We ran HSE on a (110)-oriented film of TiV2 (roughly 9 Å in thickness, outermost Ti sites occupied by Sc) and found that its calculated bandgap energy is 0.00 eV.

When the (10-11) surface of TaCo6Ge6 (space group P6/mmm) (11.2 Å film) is calculated with HSE, the calculated bandgap energy is 0.00 eV.

When the (10-11) face of Ce2N2Se (space group P-3m1) (12.1 Å slab) is calculated with GGA-PBEsol, the calculated bandgap energy is 0.88 eV.

We ran HSE on the (010) face of AgCl7Cs2 (space group I4/mmm) (3.8 Å slab) and found that its calculated bandgap energy is 1.55 eV.